Within PET-OMat-S+D3(BJ) (machine-learned potential), Mg2ZnCdTe4 in I-4 is found to have an alloy formation enthalpy from the I-42d parent compounds MgZnTe2 and MgCdTe2 of 1.374 meV atom⁻¹.